First-principles data

compound; symmetry; theory; result
Ba4RhO; #63; r2SCAN; "electrons per atom (filled shells, Ba 5p) 5.9; band centre from the Fermi level (filled shells, Ba 5p) -14.19 eV; electrons per atom (filled shells, Rh 4d) 9.1; band centre from the Fermi level (filled shells, Rh 4d) -1.72 eV; electrons per atom (filled shells, O 2p) 5.2; band centre from the Fermi level (filled shells, O 2p) -3.99 eV"
C4H3Cl4O4Rb; #2; r2SCAN+rVV10; "electrons per atom (filled shells, O 2p) 4.7; band centre from the valence band top (filled shells, O 2p) -3.20 eV; electrons per atom (filled shells, Cl 3p) 5.1; band centre from the valence band top (filled shells, Cl 3p) -2.17 eV"
Ti6MnTe2; #189; r2SCAN; "electrons per atom (filled shells, Ti 3d) 3.1; band centre from the Fermi level (filled shells, Ti 3d) -1.54 eV; electrons per atom (filled shells, Mn 3d) 5.8; band centre from the Fermi level (filled shells, Mn 3d) -2.31 eV; electrons per atom (filled shells, Te 5s) 1.6; band centre from the Fermi level (filled shells, Te 5s) -13.33 eV"
K3AgCu2F9; #2; r2SCAN+U; "electrons per atom (filled shells, K 3p) 6.0; band centre from the valence band top (filled shells, K 3p) -11.55 eV; electrons per atom (filled shells, Ag 4d) 9.4; band centre from the valence band top (filled shells, Ag 4d) -2.53 eV; electrons per atom (filled shells, Cu 3d) 9.1; band centre from the valence band top (filled shells, Cu 3d) -3.57 eV"
Zr2ZnSb3; #115; r2SCAN; "electrons per atom (filled shells, Sb 5p) 3.6; band centre from the Fermi level (filled shells, Sb 5p) -2.71 eV"
Ba2Mn2P2N; C2/m; r2SCAN; "electrons per atom (filled shells, Ba 5p) 6.0; band centre from the Fermi level (filled shells, Ba 5p) -13.14 eV; electrons per atom (filled shells, Mn 3d) 5.5; band centre from the Fermi level (filled shells, Mn 3d) -2.64 eV; electrons per atom (filled shells, P 3p) 4.4; band centre from the Fermi level (filled shells, P 3p) -2.58 eV"
Ti6NiPt5; #12; r2SCAN; "electrons per atom (filled shells, Ti 3d) 2.9; band centre from the Fermi level (filled shells, Ti 3d) -2.11 eV; electrons per atom (filled shells, Ni 3d) 8.8; band centre from the Fermi level (filled shells, Ni 3d) -2.06 eV; electrons per atom (filled shells, Pt 5d) 8.9; band centre from the Fermi level (filled shells, Pt 5d) -4.25 eV"
ErCo(CN)6·4H2O; #63; r2SCAN+rVV10; "electrons per atom (filled shells, Er 5d) 1.3; band centre from the valence band top (filled shells, Er 5d) -3.37 eV; electrons per atom (filled shells, Co 3d) 7.6; band centre from the valence band top (filled shells, Co 3d) -1.73 eV; electrons per atom (filled shells, C 2p) 2.5; band centre from the valence band top (filled shells, C 2p) -2.85 eV"
CoNiZnAl; #99; r2SCAN; "electrons per atom (filled shells, Co 3d) 8.1; band centre from the Fermi level (filled shells, Co 3d) -1.90 eV; electrons per atom (filled shells, Ni 3d) 9.0; band centre from the Fermi level (filled shells, Ni 3d) -2.12 eV; electrons per atom (filled shells, Zn 3d) 10; band centre from the Fermi level (filled shells, Zn 3d) -7.39 eV"
HfSe2Cl12; Fdd2; r2SCAN+rVV10; "electrons per atom (filled shells, Hf 5d) 2.4; electrons per atom (filled shells, Se 4p) 2.9; electrons per atom (filled shells, Cl 3p) 5.3; band centre from the valence band top (filled shells, Cl 3p) -1.59 eV"
ordered Ba0.05Sr0.95; #123; r2SCAN; "electrons per atom (filled shells, Ba 5p) 6.0; band centre from the Fermi level (filled shells, Ba 5p) -14.75 eV"
K2PdHgH6; #225; r2SCAN; "electrons per atom (filled shells, H 1s) 1.3; band centre from the valence band top (filled shells, H 1s) -3.89 eV"
SrIrVO6; #5; r2SCAN; "electrons per atom (filled shells, Ir 5d) 6.3; band centre from the valence band top (filled shells, Ir 5d) -4.31 eV; electrons per atom (filled shells, V 3d) 2.9; band centre from the valence band top (filled shells, V 3d) -4.40 eV; electrons per atom (filled shells, O 2p) 4.9; band centre from the valence band top (filled shells, O 2p) -3.68 eV"
KMg2Cd2As3; R-3m; r2SCAN+rVV10; "electrons per atom (filled shells, As 4p) 4.8; band centre from the valence band top (filled shells, As 4p) -2.49 eV"
RaGdCuS3; #63; r2SCAN; "electrons per atom (filled shells, Gd 5d) 1.9; electrons per atom (filled shells, Gd 4f) 7.1; band centre from the valence band top (filled shells, Gd 4f) -4.56 eV; electrons per atom (filled shells, Cu 3d) 9.7; band centre from the valence band top (filled shells, Cu 3d) -1.64 eV; electrons per atom (filled shells, S 3p) 5.0"
CaCoGa2; #166; r2SCAN; "electrons per atom (filled shells, Co 3d) 8.0; band centre from the Fermi level (filled shells, Co 3d) -1.55 eV; electrons per atom (filled shells, Ga 4s) 1.2; band centre from the Fermi level (filled shells, Ga 4s) -6.68 eV; electrons per atom (filled shells, Ga 4p) 2.6; band centre from the Fermi level (filled shells, Ga 4p) -2.98 eV"
CsBC4N4; #88; r2SCAN; "electrons per atom (filled shells, N 2p) 3.5; band centre from the valence band top (filled shells, N 2p) -0.80 eV"
arsenic pentachloride (AsCl5); #59; r2SCAN+rVV10; "electrons per atom (filled shells, As 4s) 1.3; band centre from the valence band top (filled shells, As 4s) -12.81 eV; electrons per atom (filled shells, As 4p) 2.4; electrons per atom (filled shells, Cl 3p) 5.3; band centre from the valence band top (filled shells, Cl 3p) -1.79 eV"
Fr3MoF7; P4/mbm; r2SCAN+U; "electrons per atom (filled shells, Mo 4d) 3.4; band centre from the valence band top (filled shells, Mo 4d) -3.81 eV; electrons per atom (filled shells, F 2p) 5.7; band centre from the valence band top (filled shells, F 2p) -3.70 eV"
ZrAuGaSn; #47; r2SCAN; "electrons per atom (filled shells, Ga 4p) 2.2; band centre from the Fermi level (filled shells, Ga 4p) -3.71 eV; electrons per atom (filled shells, Sn 5s) 1.3; band centre from the Fermi level (filled shells, Sn 5s) -8.03 eV; electrons per atom (filled shells, Sn 5p) 2.7; band centre from the Fermi level (filled shells, Sn 5p) -4.00 eV"
Eu3Ni4Ga4; #217; r2SCAN; "electrons per atom (filled shells, Ga 4s) 1.2; band centre from the Fermi level (filled shells, Ga 4s) -6.53 eV; electrons per atom (filled shells, Ga 4p) 2.2; band centre from the Fermi level (filled shells, Ga 4p) -2.38 eV"
ZnSeO3; Pnma; r2SCAN; "electrons per atom (filled shells, Zn 3d) 10; band centre from the valence band top (filled shells, Zn 3d) -4.66 eV; electrons per atom (filled shells, Se 4p) 2.1; band centre from the valence band top (filled shells, Se 4p) -4.99 eV; electrons per atom (filled shells, O 2p) 5.0; band centre from the valence band top (filled shells, O 2p) -3.13 eV"
C11H17Br2InN4OS; #2; r2SCAN+rVV10; "electrons per atom (filled shells, In 5p) 1.0; band centre from the valence band top (filled shells, In 5p) -3.64 eV; electrons per atom (filled shells, C 2p) 2.8; band centre from the valence band top (filled shells, C 2p) -5.62 eV; electrons per atom (filled shells, O 2p) 4.5; band centre from the valence band top (filled shells, O 2p) -5.00 eV"
ZnCoSnF6; P312; r2SCAN+U; "electrons per atom (filled shells, Sn 5p) 0.6; band centre from the valence band top (filled shells, Sn 5p) -4.96 eV; electrons per atom (filled shells, F 2p) 5.7; band centre from the valence band top (filled shells, F 2p) -4.45 eV"
BaCoNbO5; C2/c; r2SCAN+U; "electrons per atom (filled shells, Ba 5p) 5.9; band centre from the valence band top (filled shells, Ba 5p) -10.35 eV; electrons per atom (filled shells, Co 3d) 6.8; band centre from the valence band top (filled shells, Co 3d) -4.47 eV; electrons per atom (filled shells, Nb 4d) 2.5; band centre from the valence band top (filled shells, Nb 4d) -3.79 eV"
ScAu8Zn4; #139; r2SCAN; "electrons per atom (filled shells, Sc 3d) 1.8; band centre from the Fermi level (filled shells, Sc 3d) -2.59 eV; electrons per atom (filled shells, Au 5d) 9.8; band centre from the Fermi level (filled shells, Au 5d) -4.82 eV; electrons per atom (filled shells, Zn 3d) 10; band centre from the Fermi level (filled shells, Zn 3d) -7.84 eV"
Y6SnTe3Se2; #12; r2SCAN+rVV10; "electrons per atom (filled shells, Y 4d) 2.1; band centre from the Fermi level (filled shells, Y 4d) -3.32 eV; electrons per atom (filled shells, Sn 5s) 1.3; band centre from the Fermi level (filled shells, Sn 5s) -7.93 eV; electrons per atom (filled shells, Sn 5p) 3.2; band centre from the Fermi level (filled shells, Sn 5p) -2.17 eV"
Mg4Ag2Ga5; P2/m; r2SCAN; "electrons per atom (filled shells, Ag 4d) 9.8; band centre from the Fermi level (filled shells, Ag 4d) -5.65 eV; electrons per atom (filled shells, Ga 4s) 1.4; band centre from the Fermi level (filled shells, Ga 4s) -6.06 eV; electrons per atom (filled shells, Ga 4p) 2.6; band centre from the Fermi level (filled shells, Ga 4p) -3.35 eV"
K3SbO3; P213; r2SCAN; "electrons per atom (filled shells, K 3p) 6.0; band centre from the valence band top (filled shells, K 3p) -12.64 eV; electrons per atom (filled shells, Sb 5s) 1.2; band centre from the valence band top (filled shells, Sb 5s) -6.18 eV; electrons per atom (filled shells, Sb 5p) 1.8; band centre from the valence band top (filled shells, Sb 5p) -2.63 eV"
NaBa4Pu3O12; #12; r2SCAN+U; "electrons per atom (filled shells, O 2p) 4.8; band centre from the valence band top (filled shells, O 2p) -2.83 eV"
Lu7Ni2Te2; #44; r2SCAN; "electrons per atom (filled shells, Lu 5d) 2.2; band centre from the Fermi level (filled shells, Lu 5d) -1.98 eV; electrons per atom (filled shells, Lu 4f) 14; band centre from the Fermi level (filled shells, Lu 4f) -5.12 eV; electrons per atom (filled shells, Ni 3d) 8.8; band centre from the Fermi level (filled shells, Ni 3d) -2.16 eV"
Ni3Ir; #221; r2SCAN; "electrons per atom (filled shells, Ni 3d) 8.7; band centre from the Fermi level (filled shells, Ni 3d) -2.48 eV; electrons per atom (filled shells, Ir 5d) 8.1; band centre from the Fermi level (filled shells, Ir 5d) -3.37 eV"